First-principles data

compound; functional; remark; E_segr vs the solute in its ground-state site in bulk Rh (<0 = bound) [eV]
diffusion of Cu along the fcc Rh Σ5 (210)[001] symmetric tilt GB; DFT-r2SCAN; this method missed its lab check; -0.20